According to a mean-field microkinetic model on r2SCAN+rVV10//rev-vdW-DF2 (worse than guessing on published processes), thermal ALD of W on W(110) using WCl$_5$ and B$_2$H$_6$ (doses: 10 Pa for 2 s then 100 Pa for 10 s, with 5 s purges) (remark: this model missed its lab check) has a minimum temperature of the ALD window, scanned from 50 to 400 °C of 250 °C and an upper bound of the ALD temperature window, 50–400 °C scan of 400 °C.
At the level of a mean-field microkinetic model on r2SCAN+rVV10//rev-vdW-DF2 (worse than guessing on published processes), thermal atomic layer deposition of iridium from [Ir(C$_2$H$_4$)$_2$(acac)] and H$_2$ on the Ir(211) surface (doses: 10 Pa for 2 s then 100 Pa for 10 s, with 5 s purges, acac: acetylacetonate) (remark: this model missed its lab check; every site acts as a step edge in the model; the model has no sink for the precursor's carbon, so any that stays limits growth) shows a minimum temperature of the ALD window, scanned from 50 to 400 °C of 200 °C.
According to a mean-field microkinetic model on optB88-vdW//rev-vdW-DF2 (worse than guessing on published processes), thermal ALD of Ni on the (111) surface of Ni with alternating Ni(Me-amd)2 and H$_2$O pulses, precursor first (doses: 10 Pa for 2 s then 100 Pa for 10 s, with 5 s purges, Me-amd: N,N'-dimethylacetamidinate) (remark: this model missed its lab check; the model has no sink for the precursor's carbon, so any that stays limits growth) has a minimum temperature of the ALD window, scanned from 50 to 400 °C of 350 °C.